DFT results

A neutral O monovacancy (site 2 of 3) in PbSn3O8 (No. 65) (24-atom cell) was studied in HSEsol, where its calculated widest DOS gap near the Fermi level EF equals 2.156 eV and its calculated gap between the highest occupied and lowest unoccupied levels equals 2.156 eV.